DFT results

r2SCAN run on InCuPdTi (F-43m) finished: lattice parameter along the a axis = 6.310 Å